formula & space group & case & theory & remark & result \\
\hline
K$_2$Ba$_2$O$_3$ & R$\bar{3}$m & - & G0W0@r2SCAN & - & quasi-particle gap from single-shot GW 4.27 eV \\
Fe5B6 & Cmmm & - & r2SCAN meta-GGA & - & maximum local magnetic moment 1.90 μB; magnetization 1.22 T; magnitude of the spin polarization at the Fermi level 44 %; lowest energy among non-FM spin configurations, referenced to FM 7 meV per magnetic atom \\
BiAuTe & P2$_1$3 & (100) surface plane & the study of adsorption in HSE06+D4 (starting from r2SCAN's structures) & - & HSE06-D4 adsorption energy of COOH -0.39 eV; HSE06-D4 adsorption energy of HCOO -1.05 eV; adsorption energy of COOH relative to that of HCOO at the HSE06-D4 level 0.65 eV \\
antiperovskite Ca$_3$SbN & - & (110) surface plane & r2SCAN+rVV10 & - & ionization potential 2.00 eV \\
Sc3CuZn2N & P4/nmm & - & r2SCAN meta-GGA & the magnetic order is undecided & maximum local magnetic moment 0.16 μB; magnetization 0.04 T; magnitude of the spin polarization at the Fermi level 4 %; lowest energy among non-FM spin configurations, referenced to FM 1 meV per magnetic atom \\
ZrTa2SnC2 & P-3m1 & - & a learned potential, on a structure that the potential relaxed and DFT didn't & - & MLIP-relaxed volume (no DFT relaxation) 14.78 A^3/atom; MLIP formation energy (MLIP-relaxed structure, no DFT relaxation) -0.688 eV atom⁻¹; MLIP energy above competing phases (MLIP-relaxed structure, no DFT relaxation) 68 meV atom⁻¹ \\
CeCoC$_2$ & Amm2 & - & r2SCAN meta-GGA & - & V/N 12.7 A^3/atom \\
Ba$_2$BiRhO$_5$ & Ima2 & - & r2SCAN+rVV10 & - & net magnetization 0.00 μ_B/atom \\
RbTl3Ca8CoTa10NbO39 & P1 & - & r2SCAN meta-GGA & - & maximum local magnetic moment 2.77 μB; magnetization 0.00 T; lowest energy among non-FM spin configurations, referenced to FM -8.5 meV per magnetic atom \\
Lu$_2$Hf$_3$ & P2$_1$/m & - & r2SCAN meta-GGA & - & E$_f$ 0.05 eV atom⁻¹ \\
DyPaO$_4$ & I4$_1$/a & - & r2SCAN meta-GGA & - & V/N 12.9 A^3/atom \\
SrCe(AsO$_4$)$_2$ & I$\bar{4}$m2 & - & r2SCAN meta-GGA & - & bulk modulus B$_0$ 114 GPa \\
Ti$_{11}$Mo$_5$N$_{15}$ & I4mm & - & r2SCAN meta-GGA & - & shear modulus μ 176 GPa; modulus of elasticity 445 GPa \\
TaNb$_7$O$_{20}$ & Immm & - & r2SCAN meta-GGA & - & calculated E$_g$ 1.87 eV \\
Zr$_{13}$N$_{15}$ & C2/m & He$_{i}$ & r2SCAN meta-GGA & - & E$_b$ of one added He atom -0.69 eV; volume occupied by a single inserted He atom 1.6 Å^3; total magnetic moment of the cell with one extra He atom relative to the pristine cell 0.00 μB \\
CuZr2S4 & Fd-3m & (100) surface & r2SCAN meta-GGA & - & adsorption energy of intact H$_2$ (r²SCAN) -0.16 eV \\